formula & space group & functional & lattice constant a [Å] & lattice constant b [Å] & lattice constant c [Å] & density [g/cm³] & mean distance to the nearest neighbour [Å] & shortest distance between two atoms [Å] & experimental value \\
\hline
Sn & Cmce & PBE & 10.41 & 6.645 & 6.471 & 7.045 & 3.247 & 3.209 & Sn (phase not stated): density 7.3 g/cm³ (293 K, higher of two allotrope values) \\